DFT results

Formula, Functional, ΔV per solute atom [Å³]
Al(Ta) alloy at 600 K, r²SCAN, 1.89